{"compound": "ScBiO4", "space_group": "Cmmm", "system": "P = 2 GPa", "method": "BLYP", "calculated energy gap [eV]": 0.00}